DFT results

* Sc$_4$InGaN$_6$ in P2/m, monoclinic: GGA-PBEsol (remark: doubtful) ε(0) 54
* PbRuTeO6 in P312: LAK harmonic mean of the directional hole effective masses 1.777 m0, maximum atom-resolved spin moment 1.490 μB
* ordered Mg$_{0.5}$Cd$_{0.5}$S in I$\bar{4}$2d, tetragonal: MS2 (remark: doubtful: it includes the strain energy of another functional's geometry) formation enthalpy -1.1 eV per atom
* FeRh$_4$ in I4/m, tetragonal: HSE (remark: not the ground state) theoretical bandgap energy 0.0 eV
* L12 AlCu3 in Pm-3m: RPA@PBEsol (remark: doubtful: it includes the strain energy of another functional's geometry) formation enthalpy -0.2 eV per atom [expt.: AlCu3 (phase not stated): formation enthalpy -16.8 kcal/mol (298 K)]
* Ge$_5$SSe$_2$Te$_2$ in R3m, rhombohedral, +2% biaxial strain parallel to (0001): optB86b-vdW strain-induced change in total energy 5.623 meV/atom, half-trace of the in-plane stress tensor (compression negative) 1.847 GPa
* BaSrRh₂Co₂As₄ in C222: PBEsol+DMFT largest local d moment surviving at long times in the paramagnet 0.348 μB, largest instantaneous d-shell magnetic moment 1.470 μB, quasi-particle mass in units of the bare band mass 1.326
* KHO in Cmc2$_1$, orthorhombic: r²SCAN (remark: without LO-TO splitting) ω$_{max}$(Γ) 3579 cm⁻¹
* MgScPtAu in F$\bar{4}$3m, cubic: optPBE-vdW lowest zone-center optical phonon frequency (negative if imaginary) 67.16 cm⁻¹
* AuCuF6 in R-3: r²SCAN (remark: doubtful) lattice parameter a 5.324 Å
* magnesium cyanamide in P6$_3$/mmc, hexagonal, strained +2.25% in shear between [1$\bar{1}$00] and [11$\bar{2}$0]: r²SCAN (remark: without LO-TO splitting) ω$_{max}$(Γ) 2317 cm⁻¹
* LiLa$_2$CuO$_2$S$_2$ in P$\bar{4}$m2, tetragonal: AM05 harmonic mean of the directional hole effective masses 0.772 m0